Simulation summary

compound	system	theory	remark	result
surface reaction SiClI₃_ads → SiI₃_ads + Cl_ads on CoSi(100), Co/Si termination	-	r2SCAN+rVV10//rev-vdW-DF2	not checked against measurements; an adsorbate has partly split; the slab's lower magnetic state isn't used	ΔE of reaction with adsorbates at infinite separation -0.20 eV
Mo(110)-mediated cleavage of adsorbed cyclo[CH(O)CHCHCHCH] into surface-bound C5H5 and O fragments	-	r2SCAN+rVV10//rev-vdW-DF2	not checked against measurements	ΔE of reaction with adsorbates at infinite separation -1.73 eV
Mo(NH₂)F₂_ads → MoF₂_ads + NH₂_ads on Mo₂N(001) (β phase, Mo/N surface termination)	-	optB88-vdW//rev-vdW-DF2	this method puts whole depositions too far uphill	ΔE of reaction with adsorbates at infinite separation 0.21 eV
bare (0001) face of ruthenium	reaction [C2H5O]* + Hf(NMe2)4 → NMe2* + [C2H5O]Hf(NMe2)3 (Hf(NMe2)4 = tetrakis(dimethylamido)hafnium) at a full inhibitor layer of ethanol (bound by EtOH → C2H5O* + ½ H2; 5.7 per nm²), less one molecule per cell,, 1.57 nm² cell	optB88-vdW//r2SCAN+rVV10	not checked against measurements; the separated products may be too high	ΔEr for non-interacting reactants going to non-interacting products 0.05 eV
the reaction SiI3N(CH3)2* → SiI2N(CH3)2* + I* on Si-terminated TaSi2(10-12)	-	optB88-vdW//rev-vdW-DF2	not checked against measurements; the surface itself rearranges	ΔE of reaction with adsorbates at infinite separation -1.73 eV
reaction ring-C6* → chain-C6* on Si-terminated MnP-type RhSi(011) (axes b < a < c)	chain-C6: a chain of bare carbon atoms, ring-C6: a ring of bare carbon atoms	r2SCAN+rVV10//rev-vdW-DF2	not checked against measurements	ΔE of reaction with adsorbates at infinite separation -0.94 eV
dissociation of adsorbed CH₃C(CH₂)OH into adsorbed CH₂C(CH₂)OH and H on Cu(111)	-	RPBE//rev-vdW-DF2	not checked against measurements	ΔE of reaction with adsorbates at infinite separation 0.73 eV
fluorinated (1̄11) surface of monoclinic HfO₂ with 18.3 F atoms per nm²	ligand transfer F* + AlCl3 → Cl* + AlFCl2, which hands Cl to a top Hf atom (originally bonded to 5 F and 3 O), 1.31 nm² cell	RPBE//r2SCAN+rVV10	not checked against measurements; other bonds change too; the starting site has a lower form; the surface is metastable, as it has a lower form	energy change of reaction, separated reactants to products after desorption 0.31 eV
dissociation of SiH₂Cl₂* into SiH₂Cl* and Cl* on the Si-terminated CoSi₂(111) surface precovered with 16.1 Si atoms/nm²	1.12 nm² cell	optB88-vdW//rev-vdW-DF2	not checked against measurements	ΔE of reaction with adsorbates at infinite separation -0.84 eV
dissociation of adsorbed CCHCHCHCO into adsorbed CCHCHCHC and O on Rh(111)	-	RPBE//rev-vdW-DF2	not checked against measurements	ΔE of reaction with adsorbates at infinite separation -0.29 eV
a-WO₃ with 4.1 OH/nm² (W native oxide model)	reaction RuCp2 → C10H9Ru* + H* (by C-H scission; RuCp2 = bis(cyclopentadienyl)ruthenium), 1.46 nm² cell	r2SCAN+rVV10	not checked against measurements; one patch of a glass that a learned potential made	energy change of reaction from isolated reactants to adsorbed products 0.23 eV
reaction Al(CH3CH(CH2)CH3)(Cp)* → Al(CH3CH(CH2)CH3)* + (Cp)* on Al-terminated Al3Ta(110)	-	r2SCAN+rVV10//rev-vdW-DF2	this method puts whole depositions too far uphill	ΔE of reaction with adsorbates at infinite separation 0.13 eV